Task: estimate the r2SCAN result for a neutral V_W center (site 2 of 3) in W3Ti2C2N3 [P3m1, #156] (40-atom simulation cell, with respect to the elemental phases) (remark: doubtful: the cell isn't fully relaxed).
Answer: formation energy 3.73 eV

Task: estimate the r2SCAN result for a neutral Ta-on-Hf antisite in Hf3Zr3TaN8 [R-3m] (30-atom cell).
Answer: mean outward shift of the defect site's first shell of neighbours -0.025 Å and largest shift of a host atom 0.041 Å

Q: What does TM give for PbSn5SiO8 [P1, #1] (near configuration) (remark: doubtful: it includes the strain energy of another functional's geometry)?
A: The interaction energy of the pair (negative for attraction) is 0.043 eV.

Task: estimate the HSE06 result for InV4C2Sb [P-6m2, #187].
Answer: calculated band gap 0.00 eV

Task: estimate the r²SCAN+rVV10 result for a neutral Co vacancy (next to 12 Co) in TiCo7 [Fm-3m] (32-atom cell, Ti-rich) (remark: doubtful).
Answer: formation energy 2.10 eV

Task: estimate the PBEsol result for the (0001) surface of TaW2Mo2 [R-3m] (4.6 Å film).
Answer: density of states within about 0.2 eV of the Fermi level 1.151 states/eV per atom

Task: estimate the r2SCAN result for a neutral Al-on-Ga antisite (site 4 of 4) in InGa4Al2As7 [R3m] (42-atom cell, from the pure elements).
Answer: formation energy -0.35 eV

Task: estimate the PBEsol result for Ni7Pt3 [Pmm2, #25].
Answer: bulk modulus 240 GPa

Task: estimate the r2SCAN result for a neutral Zn vacancy (4-fold site) in ZnV2O4 [R3m] (28-atom cell).
Answer: mean outward shift of the defect site's first shell of neighbours 0.092 Å and largest shift of a host atom 0.200 Å

Task: estimate the r²SCAN+SOC result for a Se_P center in MgSr3P [Pm-3m, #221] (1 of 8 replaced) (remark: doubtful).
Answer: substitution energy -1.30 eV

Task: estimate the r2SCAN result for the (100) surface of Nb6PtGa [I4/mmm] (4.8 Å film).
Answer: calculated band gap 0.00 eV

Q: What does r2SCAN give for a neutral Hf_Sb center in TiHfSb [P4/nmm, #129] (24-atom simulation cell)?
A: The mean outward shift of the defect site's first shell of neighbours is -0.015 Å and the largest shift of a host atom is 0.047 Å.

Q: What does MS-PBEl give for a neutral W_Al center (site 1 of 2) in AlWN2 [P3m1, #156] (32-atom simulation cell, with respect to the elemental phases) (remark: doubtful: it includes the strain energy of another functional's geometry)?
A: The formation energy is 2.92 eV.

Task: estimate the PBEsol+DMFT result for GaV3N [Cmcm, #63].
Answer: largest lasting moment of a d shell in the paramagnet 0.272 μB, largest instantaneous moment of a d shell 1.872 μB and mass enhancement of the quasiparticles 1.373

Task: estimate the PBEsol result for Cd substituting for Ga in Nb6CrGa2 [P31m] (1 in 6).
Answer: substitution energy 2.05 eV

Q: What does r2SCAN give for an As_Au center in L12 CuAu3 (1 of 24 replaced)?
A: The substitution energy is 0.93 eV.

Task: estimate the r2SCAN result for GaV2C MAX phase(10-10) (10.0 Å thick layer).
Answer: surface energy 3.09 J/m²

Q: What does PBEsol give for Sc5PSe4(100) [I4/m, #87] (12.8 Å thick layer)?
A: The work function is 3.09 eV.

Task: estimate the r2SCAN result for a neutral V_N center (next to 3 Hf, 1 Nb and 2 Zr) in NbZrHf2N4 [I-4m2, #119] (32-atom simulation cell, with respect to the elemental phases) (remark: doubtful).
Answer: formation energy 3.05 eV

Task: estimate the r2SCAN result for a neutral N_i center in PtCo6Ir [P-6m2, #187] (24-atom simulation cell) (remark: doubtful).
Answer: net spin moment of the cell 37.12 μB

Q: What does N12 give for a slab cut parallel to the (110) plane of Bi4CuAu5 (around 12 angstroms thick, outermost bismuth swapped out for arsenic)?
A: The calculated band gap is 0.00 eV.

Q: What does r2SCAN give for Zn2Hg2CdTe5(010) [R3m, #160] (6.7 Å thick layer)?
A: The ionization potential is 5.34 eV.

Q: What does PBEsol give for Sr2AuN [R-3m]?
A: The elastic constant C33 is 90.17 GPa, the elastic constant C44 is 29.05 GPa, the Poisson's ratio (Hill average) is 0.279, the longitudinal speed of sound in a polycrystal is 3.458 km/s, the transverse speed of sound in a polycrystal is 1.915 km/s and the elastic Debye temperature is 222.3 K.

Q: What does r²SCAN+D3(BJ)+SOC give for a neutral V_Sn center (next to 4 Au and 2 Cu) in Sn6InCu3Au2 [Cm, #8] (36-atom simulation cell)?
A: The density of states within about 0.4 eV of the Fermi level is 0.349 states/eV per atom.